{"formula": "NiNbAl2", "sg": "P4/mmm", "xc": "hybrid DFT (HSE06)", "density of states N(E) averaged over approximately EF ± 0.2 eV [states/eV per atom]": 0.437, "Fermi-surface average of vF [10⁵ m/s]": 4.970}
{"formula": "Hf3TaN4", "sg": "P-6m2", "xc": "HSE12s", "mean atomic volume [Å³/atom]": 11.2}
{"formula": "tetragonal MgTe2Zn", "sg": "I-42d", "case": "-0.5% biaxial strain parallel to (110)", "xc": "HSEsol+SOC", "lowest zone-center optical phonon frequency (negative if imaginary) [1/cm]": 54.67}
{"formula": "rhombohedral CIn2O", "sg": "R-3m", "xc": "MACE-MPA-0 (machine-learned potential)", "elastic tensor component C44 [GPa]": 17.79, "Poisson's ratio (Hill)": 0.394, "longitudinal wave velocity of the polycrystalline aggregate [km/s]": 4.652, "transverse acoustic velocity vT in polycrystalline form [km/s]": 1.949, "Debye temperature from elastic wave velocities [K]": 263.5}
{"formula": "trigonal BaMgNa2O8V2", "sg": "P-3", "xc": "hybrid DFT (HSE06)", "remark": "without LO-TO splitting", "highest phonon wavenumber at q = 0 (without LO–TO splitting) [1/cm]": 930}
{"formula": "tetragonal MnSiZn", "sg": "I4/mmm", "xc": "hybrid DFT (HSE06)", "calculated E_gap [eV]": 0.00}
{"formula": "BaCaPt2N2", "sg": "P-4m2", "xc": "MS-PBEl", "ΔEf [eV/atom]": -0.58}
{"formula": "hexagonal BaOTeZn", "sg": "P63mc", "xc": "DFT (PBEsol)", "electron band mass [m_0]": 0.18}